DFT results

* SrB3C3 clathrate, (111) surface plane: r²SCAN E_vac − EF 3.57 eV
* KTlZrF8 (C2/c), (001) surface plane: r²SCAN surface energy γ 0.39 J m-2
* TaMoTe4 (Pmn21): r2SCAN+D4 theoretical density 8.30 g cm⁻³, formation energy ΔEcp relative to the most competing phases 8 meV per atom, density of states at the Fermi energy 0.39 per eV per atom
* CaTiO3 (R3c): r²SCAN bulk modulus B0 150 GPa; vs experiment: CaTiO3 (perovskite, Pnma): bulk modulus 177 GPa (adiabatic aggregate value)
* GdHf3Ti8O23Cl (P1): r²SCAN theoretical band gap 3.57 eV
* Zn4Te3Se (P-43m): r2SCAN+rVV10 (remark: no self-trapped carrier was found) self-trapping energy of the hole polaron 0.00 eV
* Li2Sn2TeSe2 (R-3m): r2SCAN+rVV10 atomic volume 24.9 Å³ per atom
* LiNbO2 (P-6m2): r²SCAN bulk modulus B0 165 GPa